Task: estimate the DFT-PBEsol result for Al₃PAs₂ (space group P3m1) (uniaxially strained by -1% along [11̄00]).
Answer: strain energy per atom 0.773 meV/atom and uniaxial stress (+ tensile, − compressive) -1.102 GPa

Q: What does DFT-PBEsol give for CoNi2 (space group I4/mmm) (+1% biaxial strain in the (001) plane) (remark: without LO-TO splitting)?
A: The ω_max(Γ) is 287 1/cm.